Computed values

neutral Ni atom interacting with a neutral Ga atom in vacuum, lowest-energy electronic solution found, classical scattering integral over the repulsive part of the pair potential, energy as ECM | scalar-relativistic ωB97M-V (remark: not checked against measurements) | transport cross-section σtr at E = 100 eV: 3.55 Å² | transport cross-section σtr at E = 300 eV: 2.24 Å² | transport cross-section σtr at E = 1000 eV: 1.19 Å² | transport cross-section σtr at E = 3000 eV: 0.602 Å²
neutral Ni atom interacting with a neutral Sr atom in vacuum, lowest-energy electronic solution found, classical scattering integral over the repulsive part of the pair potential, energy as ECM | scalar-relativistic PBE0 (remark: not checked against measurements) | transport cross-section σtr at E = 100 eV: 3.68 Å² | transport cross-section σtr at E = 300 eV: 2.36 Å² | transport cross-section σtr at E = 1000 eV: 1.35 Å² | transport cross-section σtr at E = 3000 eV: 0.703 Å²
neutral Mg atom interacting with a neutral Os atom in vacuum, lowest-energy electronic solution found, classical scattering integral over the repulsive part of the pair potential, energy as ECM | scalar-relativistic PBE0 (remark: not checked against measurements) | transport cross-section σtr at E = 100 eV: 3.76 Å² | transport cross-section σtr at E = 300 eV: 2.29 Å² | transport cross-section σtr at E = 1000 eV: 1.18 Å² | transport cross-section σtr at E = 3000 eV: 0.592 Å²
neutral B atom interacting with a neutral Sc atom in vacuum, lowest-energy electronic solution found, classical scattering integral over the repulsive part of the pair potential, energy as ECM | scalar-relativistic PBE0 (remark: not checked against measurements) | transport cross-section σtr at E = 100 eV: 1.88 Å² | transport cross-section σtr at E = 300 eV: 1.02 Å² | transport cross-section σtr at E = 1000 eV: 0.414 Å² | transport cross-section σtr at E = 3000 eV: 0.159 Å²
an isolated pair of neutral Be and Se atoms, lowest electronic state found, classical scattering by the repulsive part of the potential, by centre-of-mass energy | scalar-relativistic CCSD(T) (remark: not checked against measurements) | transport cross-section σtr at E = 100 eV: 2.04 Å² | transport cross-section σtr at E = 300 eV: 1.06 Å² | transport cross-section σtr at E = 1000 eV: 0.457 Å² | transport cross-section σtr at E = 3000 eV: 0.174 Å²
neutral Ar atom interacting with a neutral La atom in vacuum, lowest-energy electronic solution found, classical scattering integral over the repulsive part of the pair potential, energy as ECM | scalar-relativistic Hartree-Fock (remark: not checked against measurements) | transport cross-section σtr at E = 100 eV: 5.16 Å² | transport cross-section σtr at E = 300 eV: 2.98 Å² | transport cross-section σtr at E = 1000 eV: 1.45 Å² | transport cross-section σtr at E = 3000 eV: 0.706 Å²
neutral H atom interacting with a neutral Sr atom in vacuum, lowest-energy electronic solution found, classical scattering integral over the repulsive part of the pair potential, energy as ECM | scalar-relativistic r2SCAN (remark: not checked against measurements) | transport cross-section σtr at E = 100 eV: 1.12 Å² | transport cross-section σtr at E = 300 eV: 0.479 Å² | transport cross-section σtr at E = 1000 eV: 0.156 Å² | transport cross-section σtr at E = 3000 eV: 0.0493 Å²
neutral Sr atom interacting with a neutral Pb atom in vacuum, lowest-energy electronic solution found, classical scattering integral over the repulsive part of the pair potential, energy as ECM | scalar-relativistic LDA (remark: not checked against measurements) | transport cross-section σtr at E = 100 eV: 5.72 Å² | transport cross-section σtr at E = 300 eV: 3.59 Å² | transport cross-section σtr at E = 1000 eV: 2.04 Å² | transport cross-section σtr at E = 3000 eV: 1.11 Å²
neutral Ga atom interacting with a neutral W atom in vacuum, lowest-energy electronic solution found, classical scattering integral over the repulsive part of the pair potential, energy as ECM | scalar-relativistic PBE0 (remark: not checked against measurements) | transport cross-section σtr at E = 100 eV: 4.50 Å² | transport cross-section σtr at E = 300 eV: 2.88 Å² | transport cross-section σtr at E = 1000 eV: 1.64 Å² | transport cross-section σtr at E = 3000 eV: 0.924 Å²
an isolated pair of neutral Na and Ge atoms, lowest electronic state found, classical scattering by the repulsive part of the potential, by centre-of-mass energy | scalar-relativistic CCSD(T) (remark: not checked against measurements) | transport cross-section σtr at E = 100 eV: 2.87 Å² | transport cross-section σtr at E = 300 eV: 1.70 Å² | transport cross-section σtr at E = 1000 eV: 0.817 Å² | transport cross-section σtr at E = 3000 eV: 0.372 Å²
an isolated pair of neutral Ga and Xe atoms, lowest electronic state found, classical scattering by the repulsive part of the potential, by centre-of-mass energy | scalar-relativistic MP2 (remark: not checked against measurements) | transport cross-section σtr at E = 100 eV: 4.87 Å² | transport cross-section σtr at E = 300 eV: 3.00 Å²
an isolated pair of neutral Co and Hg atoms, lowest electronic state found, classical scattering by the repulsive part of the potential, by centre-of-mass energy | scalar-relativistic ωB97M-V (remark: not checked against measurements) | transport cross-section σtr at E = 100 eV: 4.65 Å² | transport cross-section σtr at E = 300 eV: 2.91 Å² | transport cross-section σtr at E = 1000 eV: 1.63 Å² | transport cross-section σtr at E = 3000 eV: 0.913 Å²
an isolated pair of neutral Fe and Co atoms, lowest electronic state found, classical scattering by the repulsive part of the potential, by centre-of-mass energy | scalar-relativistic LDA (remark: not checked against measurements) | transport cross-section σtr at E = 100 eV: 2.91 Å² | transport cross-section σtr at E = 300 eV: 1.87 Å² | transport cross-section σtr at E = 1000 eV: 1.03 Å² | transport cross-section σtr at E = 3000 eV: 0.549 Å²
neutral Ta atom interacting with a neutral Au atom in vacuum, lowest-energy electronic solution found, classical scattering integral over the repulsive part of the pair potential, energy as ECM | scalar-relativistic PBE0 (remark: not checked against measurements) | transport cross-section σtr at E = 100 eV: 5.41 Å² | transport cross-section σtr at E = 300 eV: 3.64 Å² | transport cross-section σtr at E = 1000 eV: 2.20 Å² | transport cross-section σtr at E = 3000 eV: 1.30 Å²
neutral H atom interacting with a neutral Ne atom in vacuum, lowest-energy electronic solution found, classical scattering integral over the repulsive part of the pair potential, energy as ECM | scalar-relativistic MP2 (remark: not checked against measurements) | transport cross-section σtr at E = 100 eV: 0.406 Å² | transport cross-section σtr at E = 300 eV: 0.170 Å² | transport cross-section σtr at E = 1000 eV: 0.0476 Å²
neutral Sc atom interacting with a neutral Zr atom in vacuum, lowest-energy electronic solution found, classical scattering integral over the repulsive part of the pair potential, energy as ECM | scalar-relativistic CCSD(T) (remark: not checked against measurements) | transport cross-section σtr at E = 100 eV: 4.06 Å² | transport cross-section σtr at E = 300 eV: 2.48 Å² | transport cross-section σtr at E = 1000 eV: 1.30 Å²
neutral Mg atom interacting with a neutral Ir atom in vacuum, lowest-energy electronic solution found, classical scattering integral over the repulsive part of the pair potential, energy as ECM | scalar-relativistic ωB97M-V (remark: not checked against measurements) | transport cross-section σtr at E = 100 eV: 3.76 Å² | transport cross-section σtr at E = 300 eV: 2.31 Å² | transport cross-section σtr at E = 1000 eV: 1.19 Å² | transport cross-section σtr at E = 3000 eV: 0.600 Å²
neutral Al atom interacting with a neutral Au atom in vacuum, lowest-energy electronic solution found, classical scattering integral over the repulsive part of the pair potential, energy as ECM | scalar-relativistic MP2 (remark: not checked against measurements) | transport cross-section σtr at E = 100 eV: 4.00 Å² | transport cross-section σtr at E = 300 eV: 2.48 Å²
an isolated pair of neutral V and Re atoms, lowest electronic state found, classical scattering by the repulsive part of the potential, by centre-of-mass energy | scalar-relativistic CCSD(T) (remark: not checked against measurements) | transport cross-section σtr at E = 100 eV: 3.82 Å² | transport cross-section σtr at E = 300 eV: 2.57 Å² | transport cross-section σtr at E = 1000 eV: 1.51 Å² | transport cross-section σtr at E = 3000 eV: 0.820 Å²
an isolated pair of neutral K and Cd atoms, lowest electronic state found, classical scattering by the repulsive part of the potential, by centre-of-mass energy | scalar-relativistic MP2 (remark: not checked against measurements) | transport cross-section σtr at E = 100 eV: 4.33 Å² | transport cross-section σtr at E = 300 eV: 2.56 Å² | transport cross-section σtr at E = 1000 eV: 1.37 Å² | transport cross-section σtr at E = 3000 eV: 0.676 Å²
neutral Mo atom interacting with a neutral Cs atom in vacuum, lowest-energy electronic solution found, classical scattering integral over the repulsive part of the pair potential, energy as ECM | scalar-relativistic r2SCAN (remark: not checked against measurements) | transport cross-section σtr at E = 100 eV: 5.67 Å² | transport cross-section σtr at E = 300 eV: 3.59 Å² | transport cross-section σtr at E = 1000 eV: 1.96 Å² | transport cross-section σtr at E = 3000 eV: 1.06 Å²
an isolated pair of neutral Tc and Cd atoms, lowest electronic state found, classical scattering by the repulsive part of the potential, by centre-of-mass energy | scalar-relativistic CCSD(T) (remark: not checked against measurements; a point of its curve is missing) | transport cross-section σtr at E = 100 eV: 5.13 Å² | transport cross-section σtr at E = 300 eV: 3.21 Å² | transport cross-section σtr at E = 1000 eV: 1.84 Å² | transport cross-section σtr at E = 3000 eV: 1.01 Å²
an isolated pair of neutral Li and Ni atoms, lowest electronic state found, classical scattering by the repulsive part of the potential, by centre-of-mass energy | scalar-relativistic LDA (remark: not checked against measurements) | transport cross-section σtr at E = 100 eV: 1.39 Å² | transport cross-section σtr at E = 300 eV: 0.725 Å² | transport cross-section σtr at E = 1000 eV: 0.300 Å² | transport cross-section σtr at E = 3000 eV: 0.116 Å²
neutral Kr atom interacting with a neutral Nb atom in vacuum, lowest-energy electronic solution found, classical scattering integral over the repulsive part of the pair potential, energy as ECM | scalar-relativistic CCSD(T) (remark: not checked against measurements) | transport cross-section σtr at E = 100 eV: 4.99 Å² | transport cross-section σtr at E = 300 eV: 3.06 Å² | transport cross-section σtr at E = 1000 eV: 1.60 Å² | transport cross-section σtr at E = 3000 eV: 0.835 Å²